| Compound | System | Method | Remark | Result |
|---|---|---|---|---|
| F⁻ attack on a SiF3-OSi(OH)2F cluster representing SiO2 with Si–O bond rupture in aqueous medium | with 3 extra explicit water molecules and 1 M etchant, via an associative route | r2SCAN-D4/SMD//B3LYP-D4 | this method missed its lab check; the change with temperature is unreliable | log10 k (Eyring, per bond, k in s⁻¹, 80 °C, 1 M etchant) 7.0 |
| aqueous cleavage of the Si-Si bond of Si(OSiH3)(SiH3)2-SiH3 (a cluster model of silicon under its native oxide) by water | microsolvated by 3 additional waters, in pure water, associative channel | r2SCAN-D4/SMD//B3LYP-D4 | this method missed its lab check; the change with temperature is unreliable; a lower path may exist | log10(k_Eyring/s⁻¹) per bond at 80 °C in pure water -4.3; log10(k_Eyring/s⁻¹) per bond at 160 °C in pure water -2.7 |